Simulation summary

K2GeSi6O15 (Cc) / Boltzmann equation in r2SCAN / share of the lattice thermal conductivity that is tunnelling between modes at 300 K by the Boltzmann equation in r2SCAN: 55.00 % / mean width of the phonons, as a share of their frequency, at 300 K by the Boltzmann equation in r2SCAN: 3.00 %
chalcopyrite zinc tin arsenide / Boltzmann equation in r2SCAN+rVV10 / share of the lattice thermal conductivity that is tunnelling between modes at 300 K by the Boltzmann equation in r2SCAN: 1.18 % / ratio of the best direction's lattice thermal conductivity to the worst's at 300 K by the Boltzmann equation in r2SCAN: 1.05 / lattice thermal conductivity in its worst direction at 300 K by the Boltzmann equation in r2SCAN: 17.77 W/(m K) / mean width of the phonons, as a share of their frequency, at 300 K by the Boltzmann equation in r2SCAN: 1.13 % / mean lattice thermal conductivity in r2SCAN with dispersion forces at 300 K: 18.1 W/(m K); vs observed: thermal conductivity 15 W/(m K) (chalcopyrite, 300 K)
TaCu3Te2Se2 (Cmm2) / Boltzmann equation in r2SCAN+rVV10 / share of the lattice thermal conductivity that is tunnelling between modes at 300 K by the Boltzmann equation in r2SCAN: 1.10 % / ratio of the best direction's lattice thermal conductivity to the worst's at 300 K by the Boltzmann equation in r2SCAN: 1.08 / lattice thermal conductivity in its worst direction at 300 K by the Boltzmann equation in r2SCAN: 4.66 W/(m K) / mean width of the phonons, as a share of their frequency, at 300 K by the Boltzmann equation in r2SCAN: 1.47 % / mean lattice thermal conductivity at 300 K by the Boltzmann equation in r2SCAN: 4.82 W/(m K)
Ca2Si3O8 (C2/m) / Boltzmann equation in r2SCAN / share of the lattice thermal conductivity that is tunnelling between modes at 300 K by the Boltzmann equation in r2SCAN: 18.61 % / ratio of the best direction's lattice thermal conductivity to the worst's at 300 K by the Boltzmann equation in r2SCAN: 2.26 / lattice thermal conductivity in r2SCAN at 300 K in the worst direction: 2.84 W/(m K) / mean width of the phonons, as a share of their frequency, at 300 K by the Boltzmann equation in r2SCAN: 6.00 % / mean lattice thermal conductivity at 300 K by the Boltzmann equation in r2SCAN: 4.34 W/(m K)
Bi3InSe6 (R3m) / Boltzmann equation in r2SCAN+rVV10 / share of the lattice thermal conductivity that is tunnelling between modes at 300 K by the Boltzmann equation in r2SCAN: 17.00 % / mean width of the phonons, as a share of their frequency, at 300 K by the Boltzmann equation in r2SCAN: 5.30 % / mean lattice thermal conductivity at 300 K by the Boltzmann equation in r2SCAN: 1.00 W/(m K)
Hg4MgTe5 (I-4m2) / Boltzmann equation in r2SCAN / share of the lattice thermal conductivity that is tunnelling between modes at 300 K by the Boltzmann equation in r2SCAN: 11.50 % / mean width of the phonons, as a share of their frequency, in r2SCAN at 300 K: 7.0 %
CsErCdTe3 (Cmcm) / Boltzmann equation in r2SCAN+rVV10 / share of the lattice thermal conductivity that is tunnelling between modes at 300 K by the Boltzmann equation in r2SCAN: 7.00 % / ratio of the lattice thermal conductivity in r2SCAN with dispersion forces at 300 K in the best direction to that in the worst: 3.53 / lattice thermal conductivity in r2SCAN with dispersion forces at 300 K in the worst direction: 0.46 W/(m K) / mean width of the phonons, as a share of their frequency, in r2SCAN with dispersion forces at 300 K: 2.0 % / mean lattice thermal conductivity at 300 K by the Boltzmann equation in r2SCAN: 1.10 W/(m K)
sulvanite-type copper tantalum telluride / Boltzmann equation in r2SCAN / share of the lattice thermal conductivity that is tunnelling between modes at 300 K by the Boltzmann equation in r2SCAN: 0.99 % / ratio of the best direction's lattice thermal conductivity to the worst's at 300 K by the Boltzmann equation in r2SCAN: 1.00 / lattice thermal conductivity in its worst direction at 300 K by the Boltzmann equation in r2SCAN: 4.37 W/(m K) / mean width of the phonons, as a share of their frequency, at 300 K by the Boltzmann equation in r2SCAN: 1.27 % / mean lattice thermal conductivity in r2SCAN at 300 K: 4.37 W/(m K)
Cd3HgSe4 (P-43m) / Boltzmann equation in r2SCAN+rVV10 / share of the lattice thermal conductivity that is tunnelling between modes at 300 K by the Boltzmann equation in r2SCAN: 9.16 % / ratio of the best direction's lattice thermal conductivity to the worst's at 300 K by the Boltzmann equation in r2SCAN: 1.00 / lattice thermal conductivity in its worst direction at 300 K by the Boltzmann equation in r2SCAN: 1.14 W/(m K) / mean width of the phonons, as a share of their frequency, at 300 K by the Boltzmann equation in r2SCAN: 3.40 % / mean lattice thermal conductivity at 300 K by the Boltzmann equation in r2SCAN: 1.14 W/(m K)
AlZnAsS (R3m) / Boltzmann equation in r2SCAN / share of the lattice thermal conductivity that is tunnelling between modes at 300 K by the Boltzmann equation in r2SCAN: 0.56 % / ratio of the best direction's lattice thermal conductivity to the worst's at 300 K by the Boltzmann equation in r2SCAN: 1.00 / lattice thermal conductivity in its worst direction at 300 K by the Boltzmann equation in r2SCAN: 17.53 W/(m K) / mean width of the phonons, as a share of their frequency, at 300 K by the Boltzmann equation in r2SCAN: 0.99 % / mean lattice thermal conductivity in r2SCAN at 300 K: 17.5 W/(m K)
magnesium thioaluminate (P-3m1) / Boltzmann equation in r2SCAN+rVV10 / share of the lattice thermal conductivity that is tunnelling between modes at 300 K by the Boltzmann equation in r2SCAN: 0.60 % / ratio of the lattice thermal conductivity in r2SCAN with dispersion forces at 300 K in the best direction to that in the worst: 8.63 / lattice thermal conductivity in its worst direction at 300 K by the Boltzmann equation in r2SCAN: 3.08 W/(m K) / mean width of the phonons, as a share of their frequency, in r2SCAN with dispersion forces at 300 K: 1.0 % / mean lattice thermal conductivity at 300 K by the Boltzmann equation in r2SCAN: 18.77 W/(m K)
spinel cadmium indate (Fd-3m) / Boltzmann equation in r2SCAN / share of the lattice thermal conductivity that is tunnelling between modes at 300 K by the Boltzmann equation in r2SCAN: 3.18 % / ratio of the best direction's lattice thermal conductivity to the worst's at 300 K by the Boltzmann equation in r2SCAN: 1.00 / lattice thermal conductivity in its worst direction at 300 K by the Boltzmann equation in r2SCAN: 16.59 W/(m K) / mean width of the phonons, as a share of their frequency, at 300 K by the Boltzmann equation in r2SCAN: 1.42 % / mean lattice thermal conductivity at 300 K by the Boltzmann equation in r2SCAN: 16.59 W/(m K)
Ga3InTe4 (P6_3mc) / Boltzmann equation in r2SCAN+rVV10 / share of the lattice thermal conductivity that is tunnelling between modes at 300 K by the Boltzmann equation in r2SCAN: 0.47 % / ratio of the best direction's lattice thermal conductivity to the worst's at 300 K by the Boltzmann equation in r2SCAN: 21.81 / lattice thermal conductivity in its worst direction at 300 K by the Boltzmann equation in r2SCAN: 0.54 W/(m K) / mean width of the phonons, as a share of their frequency, at 300 K by the Boltzmann equation in r2SCAN: 0.78 % / mean lattice thermal conductivity at 300 K by the Boltzmann equation in r2SCAN: 8.05 W/(m K)
Ga2Cu2SeS3 (C2) / Boltzmann equation in r2SCAN / share of the lattice thermal conductivity that is tunnelling between modes at 300 K by the Boltzmann equation in r2SCAN: 1.39 % / ratio of the best direction's lattice thermal conductivity to the worst's at 300 K by the Boltzmann equation in r2SCAN: 1.22 / lattice thermal conductivity in its worst direction at 300 K by the Boltzmann equation in r2SCAN: 8.20 W/(m K) / mean width of the phonons, as a share of their frequency, at 300 K by the Boltzmann equation in r2SCAN: 2.49 % / mean lattice thermal conductivity in r2SCAN at 300 K: 9.2 W/(m K)
skippenite (Bi2TeSe2) / Boltzmann equation in r2SCAN+rVV10 / share of the lattice thermal conductivity that is tunnelling between modes at 300 K by the Boltzmann equation in r2SCAN: 7.02 % / ratio of the best direction's lattice thermal conductivity to the worst's at 300 K by the Boltzmann equation in r2SCAN: 2.75 / lattice thermal conductivity in its worst direction at 300 K by the Boltzmann equation in r2SCAN: 0.79 W/(m K) / mean width of the phonons, as a share of their frequency, at 300 K by the Boltzmann equation in r2SCAN: 3.41 % / mean lattice thermal conductivity in r2SCAN with dispersion forces at 300 K: 1.71 W/(m K); vs observed: thermal conductivity 1.45 W/(m K) (n-type)
MoSc3O6 (R-3) / Boltzmann equation in r2SCAN / share of the lattice thermal conductivity that is tunnelling between modes at 300 K by the Boltzmann equation in r2SCAN: 5.14 % / mean width of the phonons, as a share of their frequency, at 300 K by the Boltzmann equation in r2SCAN: 1.26 %
Ra5Ta4O15 (P-3m1) / Boltzmann equation in r2SCAN / share of the lattice thermal conductivity that is tunnelling between modes at 300 K by the Boltzmann equation in r2SCAN: 13.95 % / ratio of the best direction's lattice thermal conductivity to the worst's at 300 K by the Boltzmann equation in r2SCAN: 1.40 / lattice thermal conductivity in r2SCAN at 300 K in the worst direction: 2.21 W/(m K) / mean width of the phonons, as a share of their frequency, at 300 K by the Boltzmann equation in r2SCAN: 2.12 % / mean lattice thermal conductivity at 300 K by the Boltzmann equation in r2SCAN: 2.80 W/(m K)
ScHo3O6 (R-3) / Boltzmann equation in r2SCAN / share of the lattice thermal conductivity that is tunnelling between modes at 300 K by the Boltzmann equation in r2SCAN: 2.97 % / ratio of the best direction's lattice thermal conductivity to the worst's at 300 K by the Boltzmann equation in r2SCAN: 1.14 / lattice thermal conductivity in its worst direction at 300 K by the Boltzmann equation in r2SCAN: 11.36 W/(m K) / mean width of the phonons, as a share of their frequency, at 300 K by the Boltzmann equation in r2SCAN: 1.45 % / mean lattice thermal conductivity in r2SCAN at 300 K: 12.43 W/(m K)
Pt2AgSe3 (P-3m1) / Boltzmann equation in r2SCAN / share of the lattice thermal conductivity that is tunnelling between modes at 300 K by the Boltzmann equation in r2SCAN: 7.30 % / ratio of the best direction's lattice thermal conductivity to the worst's at 300 K by the Boltzmann equation in r2SCAN: 3.96 / lattice thermal conductivity in its worst direction at 300 K by the Boltzmann equation in r2SCAN: 0.70 W/(m K) / mean width of the phonons, as a share of their frequency, at 300 K by the Boltzmann equation in r2SCAN: 1.49 % / mean lattice thermal conductivity at 300 K by the Boltzmann equation in r2SCAN: 2.08 W/(m K) / mean lattice thermal conductivity in r2SCAN at 300 K in grains of 20 nm: 1.14 W/(m K)
Cd4Te3Se (Pmm2) / Boltzmann equation in r2SCAN+rVV10 / share of the lattice thermal conductivity that is tunnelling between modes at 300 K by the Boltzmann equation in r2SCAN: 3.05 % / ratio of the best direction's lattice thermal conductivity to the worst's at 300 K by the Boltzmann equation in r2SCAN: 1.13 / lattice thermal conductivity in its worst direction at 300 K by the Boltzmann equation in r2SCAN: 3.47 W/(m K) / mean width of the phonons, as a share of their frequency, in r2SCAN with dispersion forces at 300 K: 3.1 % / mean lattice thermal conductivity at 300 K by the Boltzmann equation in r2SCAN: 3.66 W/(m K)
Ga2Ag2TeS3 (C2) / Boltzmann equation in r2SCAN / share of the lattice thermal conductivity that is tunnelling between modes at 300 K by the Boltzmann equation in r2SCAN: 18.84 % / ratio of the best direction's lattice thermal conductivity to the worst's at 300 K by the Boltzmann equation in r2SCAN: 1.28 / lattice thermal conductivity in its worst direction at 300 K by the Boltzmann equation in r2SCAN: 0.57 W/(m K) / mean width of the phonons, as a share of their frequency, at 300 K by the Boltzmann equation in r2SCAN: 4.38 % / mean lattice thermal conductivity at 300 K by the Boltzmann equation in r2SCAN: 0.64 W/(m K)
HgCuAgSiS4 (I-4) / Boltzmann equation in r2SCAN+rVV10 / share of the lattice thermal conductivity that is tunnelling between modes at 300 K by the Boltzmann equation in r2SCAN: 19.62 % / ratio of the lattice thermal conductivity in r2SCAN with dispersion forces at 300 K in the best direction to that in the worst: 1.75 / lattice thermal conductivity in r2SCAN with dispersion forces at 300 K in the worst direction: 0.47 W/(m K) / mean width of the phonons, as a share of their frequency, in r2SCAN with dispersion forces at 300 K: 4.9 % / mean lattice thermal conductivity at 300 K by the Boltzmann equation in r2SCAN: 0.71 W/(m K)
γ-dicalcium silicate (Pnma) / Boltzmann equation in r2SCAN / share of the lattice thermal conductivity that is tunnelling between modes at 300 K by the Boltzmann equation in r2SCAN: 5.72 % / ratio of the best direction's lattice thermal conductivity to the worst's at 300 K by the Boltzmann equation in r2SCAN: 1.69 / lattice thermal conductivity in its worst direction at 300 K by the Boltzmann equation in r2SCAN: 5.28 W/(m K) / mean width of the phonons, as a share of their frequency, at 300 K by the Boltzmann equation in r2SCAN: 1.45 % / mean lattice thermal conductivity in r2SCAN at 300 K: 7.44 W/(m K)
In2CaP2 (P6_3/mmc) / Boltzmann equation in r2SCAN / share of the lattice thermal conductivity that is tunnelling between modes at 300 K by the Boltzmann equation in r2SCAN: 2.00 % / ratio of the best direction's lattice thermal conductivity to the worst's at 300 K by the Boltzmann equation in r2SCAN: 1.17 / lattice thermal conductivity in its worst direction at 300 K by the Boltzmann equation in r2SCAN: 5.39 W/(m K) / mean width of the phonons, as a share of their frequency, at 300 K by the Boltzmann equation in r2SCAN: 1.50 % / mean lattice thermal conductivity at 300 K by the Boltzmann equation in r2SCAN: 6.02 W/(m K) / mean lattice thermal conductivity in r2SCAN at 300 K in grains of 20 nm: 1.96 W/(m K)
magnesium tetraboride (Pnma) / Boltzmann equation in r2SCAN / share of the lattice thermal conductivity that is tunnelling between modes at 300 K by the Boltzmann equation in r2SCAN: 4.35 % / ratio of the best direction's lattice thermal conductivity to the worst's at 300 K by the Boltzmann equation in r2SCAN: 1.68 / lattice thermal conductivity in its worst direction at 300 K by the Boltzmann equation in r2SCAN: 10.03 W/(m K) / mean width of the phonons, as a share of their frequency, at 300 K by the Boltzmann equation in r2SCAN: 1.12 % / mean lattice thermal conductivity in r2SCAN at 300 K: 12.98 W/(m K)
Ca2GeO4 (Pnma) / Boltzmann equation in r2SCAN / share of the lattice thermal conductivity that is tunnelling between modes at 300 K by the Boltzmann equation in r2SCAN: 5.38 % / ratio of the best direction's lattice thermal conductivity to the worst's at 300 K by the Boltzmann equation in r2SCAN: 1.57 / lattice thermal conductivity in its worst direction at 300 K by the Boltzmann equation in r2SCAN: 5.12 W/(m K) / mean width of the phonons, as a share of their frequency, at 300 K by the Boltzmann equation in r2SCAN: 1.56 % / mean lattice thermal conductivity at 300 K by the Boltzmann equation in r2SCAN: 7.04 W/(m K); vs observed: Ca2GeO4 (cunyite, Pnma): thermal conductivity 0.03 W/(cm K) (298 K, Cr4+-doped laser crystal)
Li2MgCl4 (Imma) / Boltzmann equation in r2SCAN / share of the lattice thermal conductivity that is tunnelling between modes at 300 K by the Boltzmann equation in r2SCAN: 16.20 % / ratio of the best direction's lattice thermal conductivity to the worst's at 300 K by the Boltzmann equation in r2SCAN: 1.58 / lattice thermal conductivity in its worst direction at 300 K by the Boltzmann equation in r2SCAN: 1.96 W/(m K) / mean width of the phonons, as a share of their frequency, at 300 K by the Boltzmann equation in r2SCAN: 5.76 % / mean lattice thermal conductivity in r2SCAN at 300 K: 2.34 W/(m K)
calcium ferrite-type CaAl2O4 (Pnma) / Boltzmann equation in r2SCAN / share of the lattice thermal conductivity that is tunnelling between modes at 300 K by the Boltzmann equation in r2SCAN: 5.41 % / ratio of the best direction's lattice thermal conductivity to the worst's at 300 K by the Boltzmann equation in r2SCAN: 2.29 / lattice thermal conductivity in its worst direction at 300 K by the Boltzmann equation in r2SCAN: 9.71 W/(m K) / mean width of the phonons, as a share of their frequency, at 300 K by the Boltzmann equation in r2SCAN: 1.01 % / mean lattice thermal conductivity in r2SCAN at 300 K: 14.2 W/(m K)
normal spinel magnesium indium sulfide / Boltzmann equation in r2SCAN+rVV10 / share of the lattice thermal conductivity that is tunnelling between modes at 300 K by the Boltzmann equation in r2SCAN: 5.92 % / ratio of the best direction's lattice thermal conductivity to the worst's at 300 K by the Boltzmann equation in r2SCAN: 1.00 / lattice thermal conductivity in its worst direction at 300 K by the Boltzmann equation in r2SCAN: 7.03 W/(m K) / mean width of the phonons, as a share of their frequency, at 300 K by the Boltzmann equation in r2SCAN: 1.99 % / mean lattice thermal conductivity at 300 K by the Boltzmann equation in r2SCAN: 7.03 W/(m K) / mean lattice thermal conductivity in r2SCAN with dispersion forces at 300 K in grains of 20 nm: 1.82 W/(m K)
β-gallium oxide (C2/m) / Boltzmann equation in r2SCAN / share of the lattice thermal conductivity that is tunnelling between modes at 300 K by the Boltzmann equation in r2SCAN: 1.76 % / ratio of the best direction's lattice thermal conductivity to the worst's at 300 K by the Boltzmann equation in r2SCAN: 1.65 / lattice thermal conductivity in its worst direction at 300 K by the Boltzmann equation in r2SCAN: 13.49 W/(m K) / mean width of the phonons, as a share of their frequency, at 300 K by the Boltzmann equation in r2SCAN: 1.33 % / mean lattice thermal conductivity in r2SCAN at 300 K: 17.5 W/(m K); vs observed: thermal conductivity 0.2 W/(cm K), or 20 W/(m K) (β)
chalcopyrite BeGeP2 / Boltzmann equation in r2SCAN / share of the lattice thermal conductivity that is tunnelling between modes at 300 K by the Boltzmann equation in r2SCAN: 0.34 % / ratio of the best direction's lattice thermal conductivity to the worst's at 300 K by the Boltzmann equation in r2SCAN: 1.05 / lattice thermal conductivity in its worst direction at 300 K by the Boltzmann equation in r2SCAN: 66.40 W/(m K) / mean width of the phonons, as a share of their frequency, at 300 K by the Boltzmann equation in r2SCAN: 0.21 % / mean lattice thermal conductivity at 300 K by the Boltzmann equation in r2SCAN: 67.57 W/(m K)
wurtzite-stannite copper cadmium germanium sulfide / Boltzmann equation in r2SCAN+rVV10 / share of the lattice thermal conductivity that is tunnelling between modes at 300 K by the Boltzmann equation in r2SCAN: 2.92 % / ratio of the lattice thermal conductivity in r2SCAN with dispersion forces at 300 K in the best direction to that in the worst: 1.37 / lattice thermal conductivity in r2SCAN with dispersion forces at 300 K in the worst direction: 3.59 W/(m K) / mean width of the phonons, as a share of their frequency, in r2SCAN with dispersion forces at 300 K: 2.3 % / mean lattice thermal conductivity at 300 K by the Boltzmann equation in r2SCAN: 4.36 W/(m K)